* hexagonal InN, boron substituting for indium, spin-1/2 defect with net charge +1, B in an off-center position: r²SCAN on-site force constant of B (softest direction) 15.6 eV/Å², on-site force constant of B (intermediate direction) 22.0 eV/Å², on-site force constant of B (stiffest direction) 22.3 eV/Å²